{"compound": "elpasolite Cl6Cs2NaTb", "method": "r2SCAN+rVV10", "remark": "4f levels left out", "linear pressure coefficient of Eg [meV/GPa]": -15.0, "calculated derivative of the band gap with respect to ln V [eV]": 0.37, "calculated V(∂Eg^dir/∂V) [eV]": 0.37, "bulk modulus (K) [GPa]": 24.6}
{"compound": "Al9BO19Si2", "space_group": "Cm", "method": "r2SCAN meta-GGA", "linear pressure coefficient of Eg [meV/GPa]": 33.5, "calculated derivative of the band gap with respect to ln V [eV]": -5.61, "calculated V(∂Eg^dir/∂V) [eV]": -5.64, "bulk modulus (K) [GPa]": 168}
{"compound": "Cl2Co2O3Te", "space_group": "P21/m", "method": "r2SCAN+U+rVV10", "linear pressure coefficient of Eg [meV/GPa]": -16.7, "calculated derivative of the band gap with respect to ln V [eV]": 0.82, "calculated V(∂Eg^dir/∂V) [eV]": 0.92, "fractional change in magnetic moment per fractional change in volume": 0.03, "bulk modulus (K) [GPa]": 49.1}
{"compound": "elpasolite CrF6K2Na", "method": "r2SCAN+U", "linear pressure coefficient of Eg [meV/GPa]": 23.1, "calculated derivative of the band gap with respect to ln V [eV]": -1.20, "calculated V(∂Eg^dir/∂V) [eV]": -1.20, "fractional change in magnetic moment per fractional change in volume": 0.03, "bulk modulus (K) [GPa]": 52.1}
{"compound": "AlCsF6Hg", "space_group": "Imma", "method": "r2SCAN meta-GGA", "linear pressure coefficient of Eg [meV/GPa]": 28.7, "calculated derivative of the band gap with respect to ln V [eV]": -1.21, "calculated V(∂Eg^dir/∂V) [eV]": -1.21, "bulk modulus (K) [GPa]": 42.2}
{"compound": "Au2F8Mn", "space_group": "P21/c", "method": "r2SCAN+U", "linear pressure coefficient of Eg [meV/GPa]": -64.0, "calculated derivative of the band gap with respect to ln V [eV]": 1.38, "calculated V(∂Eg^dir/∂V) [eV]": 1.40, "fractional change in magnetic moment per fractional change in volume": 0.01, "bulk modulus (K) [GPa]": 21.5}
{"compound": "GeMg4Si", "space_group": "P4/mmm", "method": "r2SCAN meta-GGA", "linear pressure coefficient of Eg [meV/GPa]": -18.6, "calculated derivative of the band gap with respect to ln V [eV]": 1.06, "calculated V(∂Eg^dir/∂V) [eV]": 0.92, "bulk modulus (K) [GPa]": 57.0}
{"compound": "Hg4SiS6", "space_group": "Cc", "method": "r2SCAN meta-GGA", "linear pressure coefficient of Eg [meV/GPa]": 9.3, "calculated derivative of the band gap with respect to ln V [eV]": -0.37, "calculated V(∂Eg^dir/∂V) [eV]": -0.56, "bulk modulus (K) [GPa]": 40.1}
{"compound": "B2Ca2MgO6", "space_group": "R-3m", "method": "r2SCAN meta-GGA", "linear pressure coefficient of Eg [meV/GPa]": 39.4, "calculated derivative of the band gap with respect to ln V [eV]": -4.44, "calculated V(∂Eg^dir/∂V) [eV]": -4.44, "bulk modulus (K) [GPa]": 113}
{"compound": "F3KOV", "space_group": "C2/m", "method": "r2SCAN+U", "linear pressure coefficient of Eg [meV/GPa]": -0.1, "calculated derivative of the band gap with respect to ln V [eV]": 0.00, "calculated V(∂Eg^dir/∂V) [eV]": -0.04, "fractional change in magnetic moment per fractional change in volume": 0.04, "bulk modulus (K) [GPa]": 33.8}
{"compound": "Nd3O7Re", "space_group": "Cmcm", "method": "r2SCAN meta-GGA", "remark": "4f levels left out; 4f moments left out", "linear pressure coefficient of Eg [meV/GPa]": -0.7, "calculated derivative of the band gap with respect to ln V [eV]": 0.10, "calculated V(∂Eg^dir/∂V) [eV]": -0.04, "fractional change in magnetic moment per fractional change in volume": 0.27, "bulk modulus (K) [GPa]": 139}
{"compound": "F7RhY", "space_group": "P21/c", "method": "r2SCAN meta-GGA", "linear pressure coefficient of Eg [meV/GPa]": -10.5, "calculated derivative of the band gap with respect to ln V [eV]": 0.56, "calculated V(∂Eg^dir/∂V) [eV]": 0.67, "fractional change in magnetic moment per fractional change in volume": 0.07, "bulk modulus (K) [GPa]": 53.2}
{"compound": "AlMo4Se8", "space_group": "F-43m", "method": "r2SCAN meta-GGA", "linear pressure coefficient of Eg [meV/GPa]": -15.7, "calculated derivative of the band gap with respect to ln V [eV]": 1.32, "calculated V(∂Eg^dir/∂V) [eV]": 0.94, "fractional change in magnetic moment per fractional change in volume": 0.59, "bulk modulus (K) [GPa]": 83.7}
{"compound": "B2S4Sr", "space_group": "Cc", "method": "r2SCAN meta-GGA", "linear pressure coefficient of Eg [meV/GPa]": -42.9, "calculated derivative of the band gap with respect to ln V [eV]": 1.48, "calculated V(∂Eg^dir/∂V) [eV]": 1.93, "bulk modulus (K) [GPa]": 34.5}
{"compound": "CdSn2F6·6H2O", "space_group": "P-1", "method": "r2SCAN+rVV10", "linear pressure coefficient of Eg [meV/GPa]": -156, "calculated derivative of the band gap with respect to ln V [eV]": 2.43, "calculated V(∂Eg^dir/∂V) [eV]": 2.62, "bulk modulus (K) [GPa]": 15.6}
{"compound": "C20H12Ag2O4", "space_group": "C2/c", "method": "r2SCAN+rVV10", "linear pressure coefficient of Eg [meV/GPa]": -36.2, "calculated derivative of the band gap with respect to ln V [eV]": 0.39, "calculated V(∂Eg^dir/∂V) [eV]": 0.22, "bulk modulus (K) [GPa]": 10.8}
{"compound": "NaCa3RuO6", "space_group": "R-3c", "method": "r2SCAN meta-GGA", "linear pressure coefficient of Eg [meV/GPa]": -4.9, "calculated derivative of the band gap with respect to ln V [eV]": 0.55, "calculated V(∂Eg^dir/∂V) [eV]": 0.67, "fractional change in magnetic moment per fractional change in volume": 0.14, "bulk modulus (K) [GPa]": 113}
{"compound": "tungsten bronze K2LaO15Ta5", "method": "r2SCAN meta-GGA", "linear pressure coefficient of Eg [meV/GPa]": 16.1, "calculated derivative of the band gap with respect to ln V [eV]": -2.91, "calculated V(∂Eg^dir/∂V) [eV]": -2.30, "bulk modulus (K) [GPa]": 181}
{"compound": "InIr2O6", "space_group": "P21/m", "method": "r2SCAN meta-GGA", "linear pressure coefficient of Eg [meV/GPa]": -4.0, "calculated derivative of the band gap with respect to ln V [eV]": 0.76, "calculated V(∂Eg^dir/∂V) [eV]": 0.76, "fractional change in magnetic moment per fractional change in volume": 0.84, "bulk modulus (K) [GPa]": 189}
{"compound": "NH4In(C2O4)2·2H2O", "space_group": "P6222", "method": "r2SCAN+rVV10", "linear pressure coefficient of Eg [meV/GPa]": -18.3, "calculated derivative of the band gap with respect to ln V [eV]": 0.83, "calculated V(∂Eg^dir/∂V) [eV]": 0.53, "bulk modulus (K) [GPa]": 45.5}
{"compound": "AsCaPSrZn", "space_group": "Cmc21", "method": "r2SCAN meta-GGA", "linear pressure coefficient of Eg [meV/GPa]": -37.0, "calculated derivative of the band gap with respect to ln V [eV]": 1.87, "bulk modulus (K) [GPa]": 50.6}
{"compound": "Al2Ga2GeO8", "space_group": "C2/m", "method": "r2SCAN meta-GGA", "linear pressure coefficient of Eg [meV/GPa]": 51.7, "calculated derivative of the band gap with respect to ln V [eV]": -9.14, "calculated V(∂Eg^dir/∂V) [eV]": -9.20, "bulk modulus (K) [GPa]": 177}
{"compound": "AuBi5Sr8", "space_group": "I-4", "method": "r2SCAN+rVV10", "linear pressure coefficient of Eg [meV/GPa]": -24.2, "calculated derivative of the band gap with respect to ln V [eV]": 0.77, "calculated V(∂Eg^dir/∂V) [eV]": 0.55, "bulk modulus (K) [GPa]": 31.9}
{"compound": "C13H14BN3O", "space_group": "P1", "method": "r2SCAN+rVV10", "linear pressure coefficient of Eg [meV/GPa]": -129, "calculated derivative of the band gap with respect to ln V [eV]": 1.38, "calculated V(∂Eg^dir/∂V) [eV]": 1.01, "bulk modulus (K) [GPa]": 10.7}